Calculated properties

Formula; Symmetry; Method; Result
orthorhombic Ru₂Ni; Cmcm; PBEsol; "mass density 11.60 g/cc; mean nearest-neighbour (NN) spacing 2.570 Å; length of lattice vector a 3.669 Å; lattice parameter b 11.13 Å; lattice constant c 3.656 Å; mean bond length between the Ru site and its 12 nearest neighbours 2.602 Å"
cubic AuIF₆; Fm3̄m; PBEsol; "mass density 4.311 g/cc; length of lattice vector a 8.770 Å; d_min(Au–any atom) 2.367 Å"
orthorhombic ZnHg₄STe₄; Imm2; r2SCAN; "mass density 7.327 g/cc; mean nearest-neighbour (NN) spacing 2.719 Å; length of lattice vector a 4.469 Å; lattice parameter b 4.509 Å; lattice constant c 31.72 Å; mean bond length between the Zn site and its 4 nearest neighbours 2.566 Å"
cubic Rb₃TaTe₄; I4̄3m; HSE06; "mass density 4.441 g/cc; mean nearest-neighbour (NN) spacing 3.000 Å; length of lattice vector a 8.916 Å; mean first-shell distance at the Te site 2.615 Å"
monoclinic PbTiP₂O₈; C2/m; r2SCAN; "mass density 4.695 g/cc; mean nearest-neighbour (NN) spacing 1.650 Å; length of lattice vector a 8.163 Å; lattice parameter b 5.216 Å; lattice constant c 7.404 Å; ∠(a, c) of the conventional cell 93.09 °"
monoclinic Mo₅Ni₂; C2/m; r2SCAN; "mass density 9.901 g/cc; mean nearest-neighbour (NN) spacing 2.590 Å; length of lattice vector a 12.45 Å; lattice parameter b 2.601 Å; lattice constant c 6.732 Å; ∠(a, c) of the conventional cell 113.2 °"
monoclinic La₆Bi₃PTe₂; C2/m; r2SCAN; "mass density 7.017 g/cc; mean nearest-neighbour (NN) spacing 3.168 Å; length of lattice vector a 20.02 Å; lattice parameter b 4.593 Å; lattice constant c 9.223 Å; ∠(a, c) of the conventional cell 102.9 °"
tetragonal Li₂MgSnS₄; I4̄; HSE06; "mass density 2.666 g/cc; mean nearest-neighbour (NN) spacing 2.416 Å; length of lattice vector a 5.673 Å; lattice constant c 11.04 Å; mean bond length between the S site and its 4 nearest neighbours 2.435 Å"